Calculated properties

Crystal & Space group & Method & Result \\
\hline
monoclinic Li$_{3}$MgCO$_{7}$P & P2$_{1}$ & r²SCAN & zz component of the Mg electric-field-gradient tensor in its principal axis system -1.41 ×10²¹ V/m²; EFG asymmetry (Mg) 0.75; magnitude of C$_{Q}$(Mg) 6.80 MHz; highest Mg NQR frequency 1.87 MHz; zz component of the C electric-field-gradient tensor in its principal axis system 2.97 ×10²¹ V/m²; EFG asymmetry (C) 0.09 \\
cubic SnMgRb$_{2}$F$_{6}$ & Fm$\bar{3}$m & r²SCAN & zz component of the Rb electric-field-gradient tensor in its principal axis system 0.00 ×10²¹ V/m²; zz component of the Mg electric-field-gradient tensor in its principal axis system 0.00 ×10²¹ V/m²; zz component of the Sn electric-field-gradient tensor in its principal axis system 0.00 ×10²¹ V/m²; zz component of the F electric-field-gradient tensor in its principal axis system 4.34 ×10²¹ V/m²; EFG asymmetry (F) 0.00 \\
hexagonal KSi$_{2}$O$_{3}$N & P6$_{3}$22 & r²SCAN & zz component of the K electric-field-gradient tensor in its principal axis system 1.61 ×10²¹ V/m²; EFG asymmetry (K) 0.00; magnitude of C$_{Q}$(K) 2.35 MHz; highest K NQR frequency 1.18 MHz; zz component of the Si electric-field-gradient tensor in its principal axis system -4.21 ×10²¹ V/m²; EFG asymmetry (Si) 0.00 \\
monoclinic UBa$_{2}$Tl$_{2}$Se$_{6}$ & C2/m & r2SCAN+rVV10 & zz component of the Tl electric-field-gradient tensor in its principal axis system -4.42 ×10²¹ V/m²; EFG asymmetry (Tl) 0.92; zz component of the Ba electric-field-gradient tensor in its principal axis system 6.00 ×10²¹ V/m²; EFG asymmetry (Ba) 0.24; magnitude of C$_{Q}$(Ba) 34.3 MHz; highest Ba NQR frequency 17.3 MHz \\
monoclinic Sc$_{6}$CAs$_{2}$ & P2$_{1}$/c & r²SCAN & zz component of the C electric-field-gradient tensor in its principal axis system -0.49 ×10²¹ V/m²; EFG asymmetry (C) 0.82; zz component of the As electric-field-gradient tensor in its principal axis system -5.85 ×10²¹ V/m²; EFG asymmetry (As) 0.27; magnitude of C$_{Q}$(As) 44.0 MHz; highest As NQR frequency 22.3 MHz \\
tetragonal Ni$_{2}$Y$_{5}$Te & I4/mcm & r²SCAN & zz component of the Ni electric-field-gradient tensor in its principal axis system -1.97 ×10²¹ V/m²; EFG asymmetry (Ni) 0.53; magnitude of C$_{Q}$(Ni) 7.72 MHz; highest Ni NQR frequency 4.04 MHz; zz component of the Te electric-field-gradient tensor in its principal axis system 3.92 ×10²¹ V/m²; EFG asymmetry (Te) 0.00 \\
Tb$_{2}$NiAs$_{2}$ & P6$_{3}$/mmc & r²SCAN & zz component of the Ni electric-field-gradient tensor in its principal axis system 3.72 ×10²¹ V/m²; EFG asymmetry (Ni) 0.00; magnitude of C$_{Q}$(Ni) 14.6 MHz; highest Ni NQR frequency 7.30 MHz \\
monoclinic Ni(NH$_{3}$)$_{4}$(SCN)$_{2}$ & C2/m & r2SCAN+rVV10 & zz component of the S electric-field-gradient tensor in its principal axis system 22.0 ×10²¹ V/m²; EFG asymmetry (S) 0.04; magnitude of C$_{Q}$(S) 36.9 MHz; highest S NQR frequency 18.5 MHz \\
monoclinic MoYCa$_{2}$O$_{6}$ & P2$_{1}$/c & r2SCAN+U & zz component of the Ca electric-field-gradient tensor in its principal axis system -3.05 ×10²¹ V/m²; EFG asymmetry (Ca) 0.63; magnitude of C$_{Q}$(Ca) 3.01 MHz; highest Ca NQR frequency 0.618 MHz; zz component of the Y electric-field-gradient tensor in its principal axis system 5.15 ×10²¹ V/m²; EFG asymmetry (Y) 0.79 \\
orthorhombic ZnRbIF$_{2}$ & Cmcm & r2SCAN+rVV10 & zz component of the F electric-field-gradient tensor in its principal axis system -6.24 ×10²¹ V/m²; EFG asymmetry (F) 0.51 \\
monoclinic UYSr$_{2}$O$_{6}$ & P2$_{1}$/c & r2SCAN+U & zz component of the Sr electric-field-gradient tensor in its principal axis system -5.38 ×10²¹ V/m²; EFG asymmetry (Sr) 0.21; magnitude of C$_{Q}$(Sr) 39.7 MHz; highest Sr NQR frequency 6.60 MHz; zz component of the Y electric-field-gradient tensor in its principal axis system 2.11 ×10²¹ V/m²; EFG asymmetry (Y) 0.31 \\
tetragonal NbLaBa$_{2}$O$_{6}$ & I4/m & r²SCAN & zz component of the Ba electric-field-gradient tensor in its principal axis system -10.9 ×10²¹ V/m²; EFG asymmetry (Ba) 0.00; magnitude of C$_{Q}$(Ba) 62.4 MHz; highest Ba NQR frequency 31.2 MHz; zz component of the La electric-field-gradient tensor in its principal axis system -0.68 ×10²¹ V/m²; EFG asymmetry (La) 0.00 \\
Cs2UO2Cl4 & C2/m & r2SCAN+rVV10 & zz component of the O electric-field-gradient tensor in its principal axis system 0.45 ×10²¹ V/m²; EFG asymmetry (O) 1; magnitude of C$_{Q}$(O) 0.279 MHz; highest O NQR frequency 0.074 MHz; zz component of the Cl electric-field-gradient tensor in its principal axis system -5.74 ×10²¹ V/m²; EFG asymmetry (Cl) 0.79 \\
monoclinic U$_{2}$NaCs$_{3}$Te$_{6}$ & C2/m & r2SCAN+rVV10 & zz component of the Na electric-field-gradient tensor in its principal axis system 0.18 ×10²¹ V/m²; EFG asymmetry (Na) 0.69; magnitude of C$_{Q}$(Na) 0.453 MHz; highest Na NQR frequency 0.244 MHz \\
triclinic C$_{12}$H$_{10}$Br$_{2}$N$_{2}$Zn & P$\bar{1}$ & r2SCAN+rVV10 & zz component of the Zn electric-field-gradient tensor in its principal axis system -3.66 ×10²¹ V/m²; EFG asymmetry (Zn) 1; magnitude of C$_{Q}$(Zn) 10.8 MHz; highest Zn NQR frequency 2.86 MHz \\
orthorhombic NiMoWB$_{2}$ & Imm2 & r²SCAN & zz component of the Ni electric-field-gradient tensor in its principal axis system 3.05 ×10²¹ V/m²; EFG asymmetry (Ni) 0.72; magnitude of C$_{Q}$(Ni) 11.9 MHz; highest Ni NQR frequency 6.47 MHz; zz component of the B electric-field-gradient tensor in its principal axis system 0.49 ×10²¹ V/m²; EFG asymmetry (B) 0.55 \\